formula, space group, theory, formation energy [eV/atom]
tetragonal C2 Hf1 Ta1, "P4/mmm, No. 123", LAK, -0.9
trigonal Hf1 Mo2 N3, "P-3m1, No. 164", DFT (PBE), -0.9
tetragonal Co1 Ni4 Si10, "I4/mmm, No. 139", DFT (PBEsol), -0.5
tetragonal Ca2 O6 Sb1 Ta1, "I4/m, No. 87", MACE-MPA-0 (machine-learned potential), -2.6